Calculated properties

amorphous Ta₂O₅ with 4.7 OH per 100 Å² of surface, reaction O-H* + Ru(tmm)(CO)3 → O-Ru(CO)3(tmm·H)* (Ru(tmm)(CO)3 = tricarbonyl(trimethylenemethane)ruthenium) at a full inhibitor layer of bis(dimethylamino)dimethylsilane (bound by SiMe2(NMe2)2 + H* → SiC4H12N* + C2H7N; 3.1 per nm²), less one molecule per cell,, 1.27 nm² cell
functional: r2SCAN+rVV10
remark: not checked against measurements; from a constrained structure, not a true saddle; one patch of a glass that a learned potential made; the slab has a lower form
energy of the transition state with respect to the separated reactants: 0.69 eV
reaction barrier from the adsorbed state: 1.23 eV
increase in TS energy caused by the inhibitor, relative to the uninhibited surface, each at its best site: 0.44 eV

amorphous SiO₂ with 4.1 OH per 100 Å² of surface, reaction O-[C3H9Si]* + InMe3 → O-InMe2* + [C3H9Si]Me (InMe3 = trimethylindium) at a full inhibitor layer of (dimethylamino)trimethylsilane (bound by SiMe3(NMe2) + H* → SiC3H9* + C2H7N; 2.8 per nm²), 1.45 nm² cell
functional: optB88-vdW//r2SCAN+rVV10
remark: not checked against measurements; one patch of a glass that a learned potential made; the slab has a lower form
energy of the transition state with respect to the separated reactants: 1.47 eV
reaction barrier from the adsorbed state: 2.20 eV
ΔE_rxn (separated reactants → adsorbed products): -0.40 eV
overall reaction energy, separated reactants to separated products: -0.15 eV

amorphous HfO2 with 6.7 OH per nm², reaction O-H* + HfI4 → O-HfI3* + HI at a full inhibitor layer of bis(dimethylamino)dimethylsilane (bound by SiMe2(NMe2)2 + H* → SiC4H12N* + C2H7N; 1.7 per nm²), less one molecule per cell,, 1.19 nm² cell
functional: HSE06-D3(BJ)//r2SCAN+rVV10
remark: not checked against measurements; from a constrained structure, not a true saddle; one patch of a glass that a learned potential made; the top may be a constrained point on the way into the layer
energy of the transition state with respect to the separated reactants: -1.79 eV
increase in TS energy caused by the inhibitor, relative to the uninhibited surface, each at its best site: 0.82 eV

non-crystalline SiOₓ of composition x = 1.5 (Si₄₄O₆₆ cell), reaction Si-O + HF → Si-F + H-O of one molecule with one Si-O bond, lowest found in a search over such bonds
functional: PBE0-D3(BJ) on r2SCAN+rVV10 geometries
remark: barely checked against measurements; the glass is a bond-switching model; probably about 0.2 eV too low, to judge by coupled cluster on molecules
E(TS) − E(free molecule) − E(empty glass): 0.36 eV

clean W(110) surface, reaction C2H5O* + H2O → EtOH + OH* at a full inhibitor layer of ethanol (bound by EtOH → C2H5O* + ½ H2; 6.7 per nm²), 1.48 nm² cell
functional: rev-vdW-DF2//r2SCAN+rVV10
remark: r2SCAN+rVV10 missed its lab check on layers' densities and losses
energy of the transition state with respect to the separated reactants: -0.34 eV
overall reaction energy, separated reactants to separated products: -0.47 eV

bare TiN(100), reaction MoCl5 → MoCl4* + Cl* at a full inhibitor layer of butyltrihydroxysilane (bound by Si(nBu)(OH)3 → SiC4H11O3* + ½ H2; 5.6 per nm²), 1.78 nm² cell
functional: r2SCAN+rVV10
remark: not checked against measurements; a surface atom is drawn up, over an unknown barrier; from a constrained structure, not a true saddle
energy of the transition state with respect to the separated reactants: 3.99 eV
increase in TS energy caused by the inhibitor, relative to the uninhibited surface, each at its best site: 9.62 eV

hydroxylated anatase TiO₂(001) with 4.7×10¹⁴ cm⁻² terminal OH groups, reaction O-H* + SiCl4 → O-SiCl3* + HCl (first ligand exchange), 1.28 nm² cell
functional: HSE06-D3(BJ)//r2SCAN+rVV10
remark: r2SCAN+rVV10 missed its lab check on barriers; a lower path may exist; the saddle covers only part of the step
E_TS − E(separated reactants): 0.14 eV
E_a,rev (from adsorbed products): 1.12 eV

wurtzite CoO(0001) with 5.7 bridging OH per nm² (a model of cobalt's native oxide), reaction Ru(tmm)(CO)3 → C7H5O3Ru* + H* (by C-H scission, and then H2O leaves to the gas; Ru(tmm)(CO)3 = tricarbonyl(trimethylenemethane)ruthenium) at a full inhibitor layer of acetic acid (bound by AcOH + OH* → C2H3O2* + H2O; 5.7 per nm²), less one molecule per cell,, 1.40 nm² cell
functional: HSE06-D3(BJ)//r2SCAN+rVV10
remark: not checked against measurements; from a constrained structure, not a true saddle; the highest top is that of the by-product's leaving; the true top may be higher
energy of the transition state with respect to the separated reactants: 1.50 eV
reaction barrier from the adsorbed state: 2.18 eV
energy of an earlier top, at which the bonds change (relative to the separated reactants): 0.62 eV

β-Si3N4(0001) with 6.0 OH and 6.0 NH per nm², reaction O-H* + Hf(NMe2)4 → O-Hf(NMe2)3* + HNMe2 (Hf(NMe2)4 = tetrakis(dimethylamido)hafnium) at a full inhibitor layer of bis(dimethylamino)dimethylsilane (bound by SiMe2(NMe2)2 + H* → SiC4H12N* + C2H7N; 2.0 per nm²), 1.50 nm² cell
functional: HSE06-D3(BJ)//r2SCAN+rVV10
remark: not checked against measurements; a higher saddle may lie on the way; from a constrained structure, not a true saddle; the slab has a lower form
energy of the transition state with respect to the separated reactants: 1.78 eV
reaction barrier from the adsorbed state: 2.45 eV
increase in TS energy caused by the inhibitor, relative to the uninhibited surface, each at its best site: 2.78 eV

clean Ru(0001) surface, reaction CCTBA → Co2(CO)6* + C6H10* (CCTBA = dicobalt hexacarbonyl tert-butylacetylene), 1.01 nm² cell
functional: RPBE//r2SCAN+rVV10
remark: r2SCAN+rVV10 missed its lab check on barriers; a higher saddle may lie on the way; crowded by its periodic images; the saddle covers only part of the step; the saddle may be that of another motion
energy of the transition state with respect to the separated reactants: -1.62 eV

SiCO glass without hydrogen (carbon content 9 at.%, represented by Si₄₂C₁₀O₆₄), reaction Si-C + H2O → Si-OH + H-C of one molecule with one Si-C bond, at one 1.89 Å bond picked as typical, with the attacked Si bonded to 3 O and 1 C, and the leaving C to 4 Si at angles of 107°, 114° and 117° to the bond
functional: r2SCAN on r2SCAN+rVV10 geometries
remark: barely checked against measurements; the glass is a bond-switching model; probably about 0.2 eV too low, to judge by coupled cluster on molecules
E(TS) − E(free molecule) − E(empty glass): 2.62 eV
activation barrier ΔE‡ referenced to the molecule's most stable precursor state at the bond: 2.57 eV

bare Mo(110), reaction Ru(tmm)(CO)3 → Ru(tmm)(CO)3* (between the inhibitors; Ru(tmm)(CO)3 = tricarbonyl(trimethylenemethane)ruthenium) at a full inhibitor layer of ethanol (bound by EtOH → C2H5O* + ½ H2; 5.9 per nm²), less one molecule per cell,, 1.54 nm² cell
functional: rev-vdW-DF2//r2SCAN+rVV10
remark: not checked against measurements; a lower path may exist; the inhibitors move aside, over an unknown barrier; the reference layer relaxed to a lower form; the top may be a constrained point on the way into the layer
energy of the transition state with respect to the separated reactants: 1.19 eV
reaction barrier from the adsorbed state: 1.28 eV

Cu₂O(100) with 5.6×10¹⁴ cm⁻² bridging OH (copper native oxide model), reaction O-H* + HfCl4 → O-HfCl3* + HCl at a full inhibitor layer of ethanol (bound by EtOH + OH* → C2H5O* + H2O; 5.6 per nm²), less one molecule per cell,, 1.43 nm² cell
functional: optB88-vdW//r2SCAN+rVV10
remark: not checked against measurements
energy of the transition state with respect to the separated reactants: -0.08 eV
reaction barrier from the adsorbed state: 0.82 eV
increase in TS energy caused by the inhibitor, relative to the uninhibited surface, each at its best site: 0.61 eV
ΔE_rxn (separated reactants → adsorbed products): -0.47 eV
overall reaction energy, separated reactants to separated products: -0.22 eV

amorphous Al₂O₃ with 7.2 OH per 100 Å² of surface, reaction MoF6 → MoF5* + F* at a full inhibitor layer of ethanol (bound by EtOH + OH* → C2H5O* + H2O; 5.4 per nm²), less one molecule per cell,, 1.11 nm² cell
functional: r2SCAN+rVV10
remark: not checked against measurements; one patch of a glass that a learned potential made; the slab has a lower form
energy of the transition state with respect to the separated reactants: 0.41 eV
reaction barrier from the adsorbed state: 1.27 eV
increase in TS energy caused by the inhibitor, relative to the uninhibited surface, each at its best site: 2.21 eV

clean Cu(111) surface, reaction [C2H3O2]* + HfCp(NMe2)3 → NMe2* + [C2H3O2]Hf(C5H5)(NMe2)2* (HfCp(NMe2)3 = (cyclopentadienyl)tris(dimethylamido)hafnium) at a full inhibitor layer of acetic acid (bound by AcOH → C2H3O2* + ½ H2; 6.7 per nm²), less one molecule per cell,, 1.48 nm² cell
functional: rev-vdW-DF2//r2SCAN+rVV10
remark: not checked against measurements; an unconfirmed saddle
energy of the transition state with respect to the separated reactants: 1.30 eV
reaction barrier from the adsorbed state: 1.79 eV

BPSG dielectric containing three boron and two phosphorus atoms per 14 silicon atoms (represented by Si₂₈B₆P₄O₇₅), reaction Si-O + H2O → Si-OH + H-O of one molecule with one Si-O bond, at one 1.62 Å bond picked for a low transition state, with the attacked Si bonded to 4 O, and the leaving O to 2 Si at an angle of 144° to the bond
functional: rev-vdW-DF2 on r2SCAN+rVV10 geometries
remark: barely checked against measurements; the glass is a bond-switching model; probably about 0.2 eV too low, to judge by coupled cluster on molecules
E(TS) − E(free molecule) − E(empty glass): 0.46 eV
activation barrier ΔE‡ referenced to the molecule's most stable precursor state at the bond: 0.89 eV

amorphous ZrO2, reaction Zr-O + H2 → Zr-H + H-O of one molecule with one Zr-O bond, at one 2.01 Å bond picked for a low transition state, with the attacked Zr bonded to 7 O, and the leaving O to 2 Zr at an angle of 150° to the bond
functional: rev-vdW-DF2 on r2SCAN+rVV10 geometries
remark: barely checked against measurements; a learned potential made the glass; other bonds change too; probably about 0.2 eV too low, to judge by coupled cluster on molecules; the search is unsure in glasses with a metal; the attacked bond doesn't fully break
E(TS) − E(free molecule) − E(empty glass): 0.93 eV
activation barrier ΔE‡ referenced to the molecule's most stable precursor state at the bond: 0.61 eV

clean Co(0001) surface, reaction Ru(EtCp)2 → Ru(EtCp)* + EtCp* (Ru(EtCp)2 = bis(ethylcyclopentadienyl)ruthenium) at a full inhibitor layer of aniline (bound by aniline → C6H6N* + ½ H2; 2.0 per nm²), less one molecule per cell,, 1.47 nm² cell
functional: r2SCAN+rVV10
remark: not checked against measurements; from a constrained structure, not a true saddle; the top may be a constrained point on the way into the layer
energy of the transition state with respect to the separated reactants: -0.42 eV
reaction barrier from the adsorbed state: 0.82 eV
increase in TS energy caused by the inhibitor, relative to the uninhibited surface, each at its best site: 0.19 eV

hydrogenated amorphous silicon carbonitride (SiCN:H) with 39% H (modelled as Si36N22C28H54), reaction Si-CH3 + H2 → Si-H + CH4 of one molecule with one Si-CH3 bond, at one 1.87 Å bond picked as typical, with the attacked Si bonded to 2 N and 2 C, and the leaving C to 3 H and 1 Si at angles of 107°, 111° and 115° to the bond
functional: PBE0-D3(BJ) on r2SCAN+rVV10 geometries
remark: barely checked against measurements; the glass is a bond-switching model; other bonds change too; probably about 0.2 eV too low, to judge by coupled cluster on molecules
E(TS) − E(free molecule) − E(empty glass): 2.80 eV
activation barrier ΔE‡ referenced to the molecule's most stable precursor state at the bond: 2.94 eV

F-doped silicon oxide (SiOF) with 7 at.% F (amorphous Si₃₆F₈O₆₈ model), reaction Si-F + HF → Si-F + HF of one molecule with one Si-F bond, mean over 3 typical bonds
functional: rev-vdW-DF2 on r2SCAN+rVV10 geometries
remark: barely checked against measurements; the glass is a bond-switching model; probably about 0.2 eV too low, to judge by coupled cluster on molecules
E(TS) − E(free molecule) − E(empty glass): 1.14 eV
activation barrier ΔE‡ referenced to the molecule's most stable precursor state at the bond: 1.50 eV

amorphous InGaZnO4 with 6.9 OH per nm², reaction [C4H9S]* + HfCl4 → Cl* + [C4H9S]HfCl3 at a full inhibitor layer of butanethiol (bound by BuSH + OH* → C4H9S* + H2O; 5.2 per nm²), 1.16 nm² cell
functional: r2SCAN+rVV10
remark: not checked against measurements; from a constrained structure, not a true saddle; one patch of a glass that a learned potential made; the slab has a lower form
energy of the transition state with respect to the separated reactants: -0.26 eV
reaction barrier from the adsorbed state: 0.26 eV

model ruthenium native oxide, disordered RuO₂ on Ru(0001), OH density 3.8 per nm², reaction O-H* + Hf(NMe2)4 → O-Hf(NMe2)3* + HNMe2 (Hf(NMe2)4 = tetrakis(dimethylamido)hafnium) at a full inhibitor layer of (dimethylamino)trimethylsilane (bound by SiMe3(NMe2) + H* → SiC3H9* + C2H7N; 2.5 per nm²), less one molecule per cell,, 1.57 nm² cell
functional: rev-vdW-DF2//r2SCAN+rVV10
remark: not checked against measurements; its electronic state is in doubt; one patch of a glass that a learned potential made; the top may be a constrained point on the way into the layer
energy of the transition state with respect to the separated reactants: -0.29 eV
increase in TS energy caused by the inhibitor, relative to the uninhibited surface, each at its best site: 2.50 eV

non-crystalline HfSiO₄, reaction Si-O + H2O → Si-OH + H-O of one molecule with one Si-O bond, at one 1.62 Å bond picked as typical, with the attacked Si bonded to 4 O, and the leaving O to 2 Si at an angle of 133° to the bond
functional: rev-vdW-DF2 on r2SCAN+rVV10 geometries
remark: barely checked against measurements; a learned potential made the glass; probably about 0.2 eV too low, to judge by coupled cluster on molecules; the search is unsure in glasses with a metal
E(TS) − E(free molecule) − E(empty glass): 1.38 eV
activation barrier ΔE‡ referenced to the molecule's most stable precursor state at the bond: 1.71 eV